DFT results

With r2SCAN, we obtain for Ga6 Ge2 S14 Zn1 [No. 5] a ΔEf of -0.71 eV atom⁻¹.

With r2SCAN, we obtain for Cs1 Hf12 N15 [No. 189] a ρ_calc of 9.76 g/cm³, an energy relative to the most stable decomposition products of 131 meV atom⁻¹, a cohesive energy of 7.01 eV atom⁻¹ and a DOS(EF) of 0.26 per eV per atom.